Computed values

revTPSS predicts that a neutral $\mathrm{V_{O}}$ center (next to 2 Zr) in Pb$_{2}$ZrTiO$_{6}$ (Pmm2, orthorhombic) (30-atom simulation cell) has a computed widest DOS gap near the Fermi level E$_{F}$ of 1.323 eV and a computed energy separation between the highest filled and lowest empty states of 0.716 eV. PBEsol gives pyrochlore Y$_{2}$Hf$_{2}$O$_{7}$ (Fd$\bar{3}$m, cubic) a computed widest DOS gap near the Fermi level E$_{F}$ of 3.204 eV and a computed energy separation between the highest filled and lowest empty states of 3.204 eV.